Computed values

Compound	Space group	Method	Result
LiCaPdAgSb2	R3m	r²SCAN+rVV10	bulk elastic modulus 64 GPa
Ag3CuMg4Sb4	I-4m2, tetragonal	r2SCAN	calculated energy band gap 0.13 eV